Q: What does DFT (r2SCAN) give for MnCo$_{2}$Pt (space group P-6m2)?
A: The formation energy from the elements is 0.00 eV per atom.